With rSCAN, we obtain for antifluorite Na<sub>2</sub>Se (under uniaxial strain of +1.5% in the [001] direction) an E<sub>strained</sub> − E<sub>unstrained</sub> of 0.592 meV atom⁻¹ and a uniaxial stress (+ tensile, − compressive) of 0.656 GPa.